SCAN+rVV10 gives an I_Cl center (site 2 of 2) in InClBr2 in P1, no. 1 (site fraction 1/8) (remark: doubtful: it includes the strain energy of another functional's geometry) a substitution energy of 0.82 eV. PBEsol predicts that a Sn_Al center in tetragonal AlPt3 in P4/mbm, no. 127 (site fraction 1/8) has a substitution energy of 1.37 eV. SCAN+rVV10 predicts that a Hg_Zn center in Zn2Ag2Ba in I4/mmm, no. 139 (site fraction 1/10) (remark: doubtful: it includes the strain energy of another functional's geometry) has a substitution energy of -0.55 eV. PBEsol predicts that a S_As center (next to 4 In) in GaIn6P4As3 in Cm, no. 8 (site fraction 1/9) has a substitution energy of -0.15 eV. WC gives B substituting for C in Ta3Al2C in P4132 (1 in 4) (remark: doubtful: it includes the strain energy of another functional's geometry) a substitution energy of 0.59 eV. r²SCAN+D3(BJ) predicts that a Ge_As center in InNaK2As2 in C2/c, no. 15 (site fraction 1/8) (remark: doubtful: it includes the strain energy of another functional's geometry) has a substitution energy of 1.77 eV. MS-PBEl predicts that an Y_In center in wolframite-type indium orthovanadate (site fraction 1/4) (remark: doubtful: it includes the strain energy of another functional's geometry) has a substitution energy of -5.60 eV. PBEsol gives Pt substituting for Cu in Co9AgCu2 in C2/m (1 in 8) a substitution energy of -0.72 eV. PBEsol predicts that Ga substituting for Cd (next to 1 S, 2 Se and 1 Te) in Cd5SSeTe3 in P1 (1 in 15) has a substitution energy of 0.85 eV. r²SCAN gives Br substituting for Te in Cd5S3Te2 in Cm (1 in 6) a substitution energy of 0.27 eV. PET-OMat-S (machine-learned potential) predicts that a Cu_Fe center (next to 8 Co and 4 Ni) in Ni3Co3Fe2 in P-4m2, no. 115 (site fraction 1/8) has a substitution energy of 0.63 eV. BEEF-vdW gives a Se_O center in AgRbO2 in C2/c, no. 15 (site fraction 1/16) (remark: doubtful: it includes the strain energy of another functional's geometry) a substitution energy of 1.01 eV. HSE06 gives In substituting for Sc (site 3 of 3) in Sc5Ti3N8 in R-3m (1 in 10) (remark: doubtful: it includes the strain energy of another functional's geometry) a substitution energy of 5.90 eV. r²SCAN predicts that Al substituting for Ga in VFe6Ga in P4/mmm (1 in 4) (remark: doubtful) has a substitution energy of -0.27 eV. HSE06 gives an Ag_Ir center in PdIrTi6 in Pm-3, no. 200 (site fraction 1/4) a substitution energy of 2.25 eV. r²SCAN+rVV10 predicts that a Co_Ni center (site 2 of 2) in Ni3TiSi8 in R-3m, no. 166 (site fraction 1/12) has a substitution energy of -0.60 eV. PBEsol predicts that a Li_Pd center in InAgPdRh in F-43m, no. 216 (site fraction 1/8) has a substitution energy of -0.07 eV. PET-OMAD-S (machine-learned potential) predicts that a Ge_Rh center in CsCl-type rhodium aluminide (site fraction 1/32) has a substitution energy of 3.29 eV. HSE06 gives Pb substituting for Mg in BaMgCu2 in R-3m (1 in 8) a substitution energy of -0.39 eV. MACE-MPA-0 (machine-learned potential) predicts that Cu substituting for Pt in LaPt4Ag in F-43m (1 in 16) has a substitution energy of 0.39 eV. optB88-vdW gives a Ru_Fe center (site 3 of 5) in Pt8Co3Fe5 in Pm, no. 6 (site fraction 1/10) (remark: doubtful: it includes the strain energy of another functional's geometry) a substitution energy of 0.78 eV. SevenNet-l3i5 (machine-learned potential) gives a N_O center in ilmenite cadmium metastannate in R-3, no. 148 (site fraction 1/24) a substitution energy of 4.31 eV. PBEsol gives In substituting for Ga in Ba3Ga2Al3 in P63/mmc (1 in 8) a substitution energy of 0.12 eV. PET-MAD-S 1.6 (machine-learned potential) predicts that Te substituting for S in BaS2 in C2/c (1 in 16) has a substitution energy of 0.79 eV.